First-principles data

With r2SCAN, we obtain for orthorhombic SnBaSi₂O₆ in Cmcm a shear modulus of 43.6 GPa, a Young's modulus of 111 GPa, a Poisson ratio of 0.27, a density of 4.48 g/cm³, a hydrostatic bulk modulus of 76.5 GPa and a universal anisotropy index of 1.1.